DFT results

| crystal | system | theory | remark | result |
|---|---|---|---|---|
| TiO₂ in the rutile structure | (110) film strained 50% of the way to the lattice of RuO2, space group Cmm2, the ideal rutile cell's axes a ≤ b, single domain at 0 K and fixed strain | LDA | the same calculation in r2SCAN+rVV10 missed its lab check; functionals disagree on how polar it is; the cell is polar, so this may be a frozen ferroelectric's response; undoped rutile TiO2 comes out much too soft | average total (electronic + ionic) dielectric constant 610; out-of-plane static dielectric constant 384; a-axis static dielectric constant 298; static dielectric constant along b 298; c-axis static dielectric constant 1230 |
| CH₃N(a) → CH₃(a) + N(a) on the Si-terminated (110) face of Mo₅Si₃ | - | rev-vdW-DF2 | - | stretched C-N bond length in the TS geometry (bond breaking) 2.07 angstrom; abs(ν_imag) at the TS, rigid slab 628 cm-1; q_Bader(ads) at the TS -1.42 e; ZPE correction to Ea,fwd -0.12 eV |